Computed values

Within B3LYP-D4/C-PCM, intermediate, acid hydrolysis of In-P in In(OH)2(H2O)-PH2 by H3O⁺ (aq), InP cluster model (4 further explicit waters, etchant at 1 mol/L, hydrolysis; at this point: with the bond whole and no new group other than water on the metal) is found to have a In-P distance (bond to the leaving group) of 2.711 Å.